Q: What does r2SCAN+rVV10//rev-vdW-DF2 give for adsorbed MoF₅ on Mo(110) with preadsorbed CO at 10.7 per nm² (periodic surface cell of 1.12 square nanometres) (remark: the same calculation in rev-vdW-DF2 missed its lab check on clean surfaces)?
A: The adsorption energy (negative if bound) is -1.80 eV.

Q: What does optB88-vdW//rev-vdW-DF2 give for CH₃NH₂ on Al/Ru-terminated RuAl(110) (remark: the same calculation in rev-vdW-DF2 missed its lab check)?
A: The adsorption energy (negative if bound) is -1.24 eV and the formation energy (against CH4(g), NH3(g) and H2(g)) is -0.21 eV.

Q: What does optB88-vdW//rev-vdW-DF2 give for MoBr4 adsorbed on Si-terminated tetragonal MoSi2(112) precovered with 8.1 Cl per nm² (1.24 nm² cell) (remark: the same calculation in rev-vdW-DF2 missed its lab check on clean surfaces; the surface itself rearranges; the layer has a lower arrangement that the search missed; may include a further rebuilding of the surface)?
A: The adsorption energy (negative if bound) is -0.63 eV.

Task: estimate the r2SCAN+rVV10//rev-vdW-DF2 result for AlF3 adsorbed on Al-terminated D023-ZrAl3(110) (remark: the same calculation in rev-vdW-DF2 missed its lab check).
Answer: adsorption energy (negative if bound) -2.56 eV and formation energy (against Al(s), HF(g) and H2(g)) -6.35 eV

Q: What does RPBE//rev-vdW-DF2 give for SiH₂I₂ on Si-terminated Mo₃Si(110) with 8.9 preadsorbed Si atoms per nm² (periodic surface cell of 1.35 square nanometres) (remark: the same calculation in rev-vdW-DF2 missed its lab check on clean surfaces)?
A: The adsorption energy (negative if bound) is 0.27 eV.

Task: estimate the optB88-vdW//rev-vdW-DF2 result for Ru(cod)(CO)3 adsorbed on Ru(0001) precovered with 7.5 NH per nm² (1.59 nm² cell, cod: 1,5-cyclooctadiene) (remark: the same calculation in rev-vdW-DF2 missed its lab check on clean surfaces; it may split as it lands; the layer has a lower arrangement that the search missed).
Answer: adsorption energy (negative if bound) -2.95 eV

Task: estimate the rev-vdW-DF2 result for H₂/Rh(211) with 2.2 EtCp nm⁻² preadsorbed (periodic surface cell of 1.78 square nanometres) (remark: this method missed its lab check on clean surfaces; it may split as it lands; the search may have missed a lower arrangement of the layer).
Answer: adsorption energy (negative if bound) -0.11 eV

Q: What does HSE06-D3//r2SCAN+rVV10 give for aniline adsorbed on bare α-Al2O3(1-102) (molecularly adsorbed at 0.82 per nm²)?
A: The adsorption energy (negative if bound) is -2.09 eV.